Q: What does vdW-DF-C09 give for rhombohedral barium scandium tin oxide BaSc₂SnO₆ in R32, No. 155 (remark: doubtful: it includes the strain energy of another functional's geometry)?
A: The formation energy is -3.05 eV per atom.

Q: What does r2SCAN+D3(BJ) give for CuPt-ordered Ga2PAs in R3m?
A: The formation energy is -0.47 eV per atom.

Task: estimate the rSCAN result for GeSi3O8 in P2/m (remark: doubtful: it includes the strain energy of another functional's geometry).
Answer: formation energy -2.65 eV per atom

Q: What does r²SCAN give for monoclinic Ti-Mo-Al compound TiMoAl₄ in P2/c, No. 13?
A: The formation energy is -0.27 eV per atom.

Task: estimate the GGA-PBEsol result for orthorhombic Mn-Co compound MnCo₃ in Pmmm, No. 47 (remark: doubtful).
Answer: formation energy 0.06 eV per atom

Task: estimate the GGA-PBEsol result for In2GaSb2As in Imm2.
Answer: formation energy -0.09 eV per atom

Task: estimate the GGA-PBE result for TlScTe2 in P4/mmm (remark: doubtful: it includes the strain energy of another functional's geometry).
Answer: formation energy -0.39 eV per atom

Task: estimate the PET-OMat-S (machine-learned potential) result for trigonal zinc nickel antimonide ZnNiSb₂ in P-3m1, No. 164.
Answer: formation energy -0.13 eV per atom

Task: estimate the GGA-PBEsol result for safflorite (cobalt diarsenide) in Pnnm, No. 58.
Answer: formation energy -0.36 eV per atom
In experiments on it, the formation enthalpy is -22 kcal/mol (marcasite, 298 K).

Task: estimate the GGA-PBE result for trigonal Cu-Ag-Sn compound Cu₂AgSn₂ in P3m1, No. 156.
Answer: formation energy 0.10 eV per atom

Task: estimate the GGA-PBE result for LiNbO2S in Cc (remark: doubtful: it includes the strain energy of another functional's geometry).
Answer: formation energy -1.91 eV per atom

Task: estimate the MS2 result for B2 LaAg (remark: doubtful: it includes the strain energy of another functional's geometry).
Answer: formation energy -0.22 eV per atom